First-principles data

* alpha-quartz SiO2 [P3221], vacancy of Si next to interstitial H, in its lowest form at each charge: DFT-HSE06 (remark: the supercell may bias an open shell's anisotropy; depends on the cell's size; not checked against measurements) slope of the formation energy with tensile biaxial strain in the (001) plane (charge +1, Fermi level at the valence band top) -6 meV/%, slope of the formation energy with tensile strain under uniaxial stress along [100] (charge +1, Fermi level at the valence band top, minimum over orientations) -54 meV/%, slope of the formation energy with tensile strain under uniaxial stress along [100] (charge +1, Fermi level at the valence band top, maximum over orientations) 60 meV/%
* the reaction Al(CH3)(Cp)* → Al(CH3)* + (Cp)* on Al-terminated D023-ZrAl3(110): RPBE//rev-vdW-DF2 (remark: no saddle, as the path falls straight to the products; the top lies below the separated reactants or products) energy of the proposed path's top above the adsorbed reactant -0.07 eV